Calculated properties

Q: What does r2SCAN give for Na2Fe2OSe2 [I4/mmm]?
A: The average on-site plus induced spin moment μ_s per Fe is 4 μB.

Task: estimate the r2SCAN result for TaVMoFe [F-43m].
Answer: average on-site plus induced spin moment μ_s per V 0.70 μB and average on-site plus induced spin moment μ_s per Fe 1.4 μB

Task: estimate the r2SCAN result for YCrGeO5 [Pbam].
Answer: average on-site plus induced spin moment μ_s per Cr 2.93 μB

Task: estimate the r2SCAN+U result for CaEuFeNbO6 [F-43m].
Answer: average on-site plus induced spin moment μ_s per Eu 6.98 μB and average on-site plus induced spin moment μ_s per Fe 4.96 μB

Task: estimate the r2SCAN result for Li4TcO4 [P-1].
Answer: average on-site plus induced spin moment μ_s per Tc 2.16 μB

Q: What does r2SCAN give for La3FeAlS7 [P6_3]?
A: The average on-site plus induced spin moment μ_s per Fe is 3.88 μB.

Q: What does r2SCAN give for La2MnC4 [Ibam]?
A: The average on-site plus induced spin moment μ_s per Mn is 2.92 μB.

Task: estimate the r2SCAN result for HfMn4Al8 [I4/mmm].
Answer: average on-site plus induced spin moment μ_s per Mn 2.38 μB

Q: What does r2SCAN give for LiV3I8 [R-3m]?
A: The average on-site plus induced spin moment μ_s per V is 2.67 μB.

Task: estimate the r2SCAN+U result for kieserite-type MnSeO4·H2O.
Answer: average on-site plus induced spin moment μ_s per Mn 5 μB

Task: estimate the r2SCAN result for La2CoSn4 [Amm2].
Answer: average on-site plus induced spin moment μ_s per Co 1.32 μB

Q: What does r2SCAN+U+rVV10 give for KZnMnBr5 [C2/c]?
A: The average on-site plus induced spin moment μ_s per Mn is 5 μB.

Q: What does r2SCAN give for Co2IrO6 [P4_2/mnm]?
A: The average on-site plus induced spin moment μ_s per Co is 0.18 μB and the average on-site plus induced spin moment μ_s per Ir is 0.62 μB.

Q: What does r2SCAN give for K3FeO3 [C2/m]?
A: The average on-site plus induced spin moment μ_s per Fe is 4.87 μB.

Q: What does r2SCAN give for Tc2Cl8F [C2/m]?
A: The average on-site plus induced spin moment μ_s per Tc is 2.47 μB.

Task: estimate the r2SCAN+U result for Na6FeCl8 [Fm-3m].
Answer: average on-site plus induced spin moment μ_s per Fe 4 μB

Task: estimate the r2SCAN+U result for Rb2Cu2NiF6 [C2/m].
Answer: average on-site plus induced spin moment μ_s per Ni 2 μB

Task: estimate the r2SCAN result for NiAlIO6 [P4_2nm].
Answer: average on-site plus induced spin moment μ_s per Ni 2 μB

Task: estimate the r2SCAN+U result for Rb2CuNiO4 [Fdd2].
Answer: average on-site plus induced spin moment μ_s per Ni 1 μB

Q: What does r2SCAN+U+rVV10 give for NaAgMnBr4 [Imma]?
A: The average on-site plus induced spin moment μ_s per Mn is 5 μB.

Q: What does r2SCAN give for Li3OsO4 [P2/c]?
A: The average on-site plus induced spin moment μ_s per Os is 2.83 μB.

Task: estimate the r2SCAN+rVV10 result for VAt2 [P-3m1].
Answer: average on-site plus induced spin moment μ_s per V 3 μB

Q: What does r2SCAN give for Hf2Mn3Si [P63/mmc]?
A: The average on-site plus induced spin moment μ_s per Mn is 1.82 μB.

Task: estimate the r2SCAN result for CrO2 [Pnma].
Answer: average on-site plus induced spin moment μ_s per Cr 2 μB

Task: estimate the r2SCAN result for RhPt3Cu [P2_1/m].
Answer: average on-site plus induced spin moment μ_s per Rh 1.07 μB

Task: estimate the r2SCAN result for Sc2TaFe [P4mm].
Answer: average on-site plus induced spin moment μ_s per Fe 1.47 μB

Q: What does r2SCAN give for Zr6FeGe2 [P-62m]?
A: The average on-site plus induced spin moment μ_s per Fe is 2.87 μB.

Q: What does r2SCAN give for BaCa2RuO5 [Immm]?
A: The average on-site plus induced spin moment μ_s per Ru is 1.97 μB.

Task: estimate the r2SCAN+U result for TiF3 [Cmmm].
Answer: average on-site plus induced spin moment μ_s per Ti 1 μB

Q: What does r2SCAN give for murdochite-type Ni6MnO8 [Fm-3m]?
A: The average on-site plus induced spin moment μ_s per Ni is 1.85 μB and the average on-site plus induced spin moment μ_s per Mn is 2.93 μB.

Task: estimate the r2SCAN result for Sr3Ta2VO9 [P-3m1].
Answer: average on-site plus induced spin moment μ_s per V 2.81 μB

Task: estimate the r2SCAN+U result for Rb2InMoF6 [Fm-3m].
Answer: average on-site plus induced spin moment μ_s per Mo 3 μB